Computed values

baddeleyite (ZrO2), Y-F pair (Y_Zr–F_O), defect charge 0, O site with CN = 3, host d(O–Zr) = 2.05–2.16 Å; DFT (r2SCAN) (remark: such values missed their lab check); initial-state O 1s ΔBE referenced to the defect-free host (1 atom, distance to defect center 3.4 Å, algebraic minimum over 2 nonequivalent sites at that distance) -0.06 eV; O 1s BE(defective) − BE(pristine), initial state only, single atom, higher-valued of 2 kinds of site at 3.4 Å from the defect centre 0.05 eV; initial-state O 1s core-level binding energy shift relative to the pristine crystal, averaged over 2 atoms at 3.6 Å from the defect center (lower value of 2 inequivalent site types at that distance) 0.04 eV; O 1s BE(defective) − BE(pristine), initial state only, single atom, higher-valued of 2 kinds of site at 3.6 Å from the defect centre 0.09 eV; O 1s binding energy shift relative to defect-free bulk in the initial-state approximation (single atom 4.8 Å from the defect centre) 0.19 eV; O 1s binding energy shift relative to defect-free bulk in the initial-state approximation (single atom 5.1 Å from the defect centre) 0.21 eV
bixbyite Y2O3, vacancy-Al pair (V_O–Al_Y), defect charge -2, Y site with CN = 6, host d(Y–O) = 2.25–2.33 Å; DFT (r2SCAN) (remark: such values missed their lab check); O 1s binding energy shift relative to defect-free bulk in the initial-state approximation (single atom 2.3 Å from the defect centre) -0.25 eV; O 1s binding energy shift relative to defect-free bulk in the initial-state approximation (single atom 2.4 Å from the defect centre) -0.29 eV; O 1s binding energy shift relative to defect-free bulk in the initial-state approximation (single atom 2.8 Å from the defect centre) -0.94 eV; O 1s binding energy shift relative to defect-free bulk in the initial-state approximation (single atom 2.9 Å from the defect centre) -0.97 eV; O 1s binding energy shift relative to defect-free bulk in the initial-state approximation (single atom 3.5 Å from the defect centre) -1.20 eV; O 1s binding energy shift relative to defect-free bulk in the initial-state approximation (single atom 3.6 Å from the defect centre) -0.51 eV
ordered Hf0.5Zr0.5O2 (Pc), Sc-N pair (Sc_Hf–N_O), polar orthorhombic phase, alternating Hf/Zr (001) layers, charge state +2, O site coordinated by 2 Hf (2.04–2.13 Å) and 1 Zr (2.17 Å); DFT (r2SCAN) (remark: such values missed their lab check); O 1s BE(defective) − BE(pristine), initial state only, single atom, higher-valued of 2 kinds of site at 3.2 Å from the defect centre 0.40 eV; O 1s binding energy shift relative to defect-free bulk in the initial-state approximation (single atom 3.3 Å from the defect centre) 0.16 eV; O 1s binding energy shift relative to defect-free bulk in the initial-state approximation (single atom 3.4 Å from the defect centre) 0.34 eV; initial-state O 1s ΔBE referenced to the defect-free host (1 atom, distance to defect center 3.5 Å, algebraic minimum over 2 nonequivalent sites at that distance) 0.26 eV; O 1s BE(defective) − BE(pristine), initial state only, single atom, higher-valued of 2 kinds of site at 3.5 Å from the defect centre 0.50 eV; O 1s binding energy shift relative to defect-free bulk in the initial-state approximation (single atom 4.8 Å from the defect centre) 0.47 eV
rhombohedral perovskite LaAlO3, H-N pair (H_i–N_O), charge state 0; DFT (r2SCAN) (remark: such values missed their lab check); O 1s binding-energy shift from the defect-free crystal in the initial-state approximation (average of 2 atoms 2.4 Å from the defect center) -0.03 eV; O 1s binding-energy shift from the defect-free crystal in the initial-state approximation (average of 2 atoms 2.7 Å from the defect center) -0.08 eV; O 1s binding-energy shift from the defect-free crystal in the initial-state approximation (average of 2 atoms 2.8 Å from the defect center) -0.08 eV; O 1s binding-energy shift from the defect-free crystal in the initial-state approximation (average of 2 atoms 3.1 Å from the defect center) -0.05 eV; O 1s binding energy shift relative to defect-free bulk in the initial-state approximation (single atom 5.1 Å from the defect centre) 0.09 eV
rutile TiO2 (P42/mnm), Os on Ti's site, charge +4; DFT (r2SCAN) (remark: such values missed their lab check); O 1s binding-energy shift from the defect-free crystal in the initial-state approximation (average of 4 atoms 1.8 Å from the defect center) 1.49 eV; O 1s binding-energy shift from the defect-free crystal in the initial-state approximation (average of 2 atoms 1.9 Å from the defect center) 0.99 eV; initial-state O 1s core-level binding energy shift relative to the pristine crystal, averaged over 4 atoms at 3.5 Å from the defect center (lower value of 2 inequivalent site types at that distance) -0.05 eV; O 1s BE(defective) − BE(pristine), initial state only, 3-atom mean for the higher-valued of 2 kinds of site at 3.5 Å from the defect centre 0.03 eV; O 1s binding-energy shift from the defect-free crystal in the initial-state approximation (average of 2 atoms 4.6 Å from the defect center) 0.22 eV
MgO (Fm-3m), Sc on Mg's site next to interstitial H, charge 0; DFT (r2SCAN) (remark: such values missed their lab check); O 1s binding-energy shift from the defect-free crystal in the initial-state approximation (average of 3 atoms 1.9 Å from the defect center) -0.15 eV; O 1s binding-energy shift from the defect-free crystal in the initial-state approximation (average of 3 atoms 2.8 Å from the defect center) 0.27 eV; O 1s binding energy shift relative to defect-free bulk in the initial-state approximation (single atom 2.9 Å from the defect centre) -0.48 eV
zircon-type HfSiO4, Si-F pair (Si_Hf–F_O), charge state -1; DFT (r2SCAN) (remark: such values missed their lab check); O 1s binding energy shift relative to defect-free bulk in the initial-state approximation (single atom 3.1 Å from the defect centre) 0.12 eV; O 1s binding energy shift relative to defect-free bulk in the initial-state approximation (single atom 3.3 Å from the defect centre) -0.14 eV; O 1s binding energy shift relative to defect-free bulk in the initial-state approximation (single atom 3.4 Å from the defect centre) -0.15 eV; O 1s binding energy shift relative to defect-free bulk in the initial-state approximation (single atom 3.6 Å from the defect centre) 0.01 eV; O 1s binding-energy shift from the defect-free crystal in the initial-state approximation (average of 2 atoms 3.7 Å from the defect center) -0.03 eV
α-Al2O3, Mg-Cl pair (Mg_Al–Cl_O), charge state 0; DFT (r2SCAN) (remark: such values missed their lab check); initial-state O 1s core-level binding energy shift relative to the pristine crystal, averaged over 2 atoms at 2.1 Å from the defect center (lower value of 2 inequivalent site types at that distance) -0.49 eV; O 1s BE(defective) − BE(pristine), initial state only, single atom, higher-valued of 2 kinds of site at 2.1 Å from the defect centre -0.43 eV; O 1s binding energy shift relative to defect-free bulk in the initial-state approximation (single atom 2.2 Å from the defect centre) -0.42 eV; O 1s binding energy shift relative to defect-free bulk in the initial-state approximation (single atom 2.8 Å from the defect centre) 0.06 eV; O 1s binding energy shift relative to defect-free bulk in the initial-state approximation (single atom 3.0 Å from the defect centre) -0.59 eV; O 1s binding-energy shift from the defect-free crystal in the initial-state approximation (average of 2 atoms 3.3 Å from the defect center) 0.07 eV